Crystal, Space group, Case, Method, Result
Li2PdH2, I4/mmm, -, r2SCAN meta-GGA, energy of formation -0.5 eV per atom
WLi4O5, "P-1, No. 2", "ion: O, by: vacancy, directions: 1", a learned potential (on structures that it relaxed and DFT didn't), "migration barrier for O by vacancies along the easiest path, by a learned potential 2.42 eV"
(0001) Cu3Mg4Si2 surface, "P312, No. 149", slab: large, r2SCAN meta-GGA, adsorption energy of Cl by r2SCAN -1.96 eV; adsorption energy of OH by r2SCAN -2.02 eV; adsorption energy of Cl less that of OH by r2SCAN 0.06 eV
Ga4Cu2O7, "C2/m, No. 12", -, r2SCAN+U, bulk modulus 176 GPa